Task: estimate the optB86b-vdW result for demicheleite-(Br) (bismuth sulfobromide) [Pnma, no. 62].
Answer: net spin moment 0.00 μB per atom

Q: What does r2SCAN give for CuNbS3 [Pnma, no. 62]?
A: The net spin moment is 0.00 μB per atom.

Task: estimate the PBE result for TiOF2 [P3121].
Answer: net spin moment 0.00 μB per atom

Task: estimate the r²SCAN+rVV10 result for K2NaAlBi2 [Ibam, no. 72].
Answer: net spin moment 0.00 μB per atom

Task: estimate the r2SCAN result for KWF7 [Cmcm, no. 63].
Answer: net spin moment 0.00 μB per atom

Q: What does r²SCAN+rVV10 give for RbS [Cmce]?
A: The net spin moment is 0.00 μB per atom.

Q: What does PBE+U give for MnBO3 [C2/c, no. 15]?
A: The net spin moment is 0.80 μB per atom.

Q: What does PBE give for NaSmSe2 [Fd-3m, no. 227] (remark: 4f moments left out)?
A: The net spin moment is 0.00 μB per atom.

Q: What does r²SCAN+D4 give for SbHCl2 [P21/m, no. 11]?
A: The net spin moment is 0.00 μB per atom.

Task: estimate the r2SCAN result for Li10Mn8Ni9Ge9 [I-4m2, no. 119].
Answer: net spin moment 0.85 μB per atom

Q: What does r2SCAN give for Fe3Ir3Ga2 [P-4m2, no. 115]?
A: The net spin moment is 1.22 μB per atom.

Q: What does r²SCAN+U give for AlCrSbO6 [P312]?
A: The net spin moment is 0.00 μB per atom.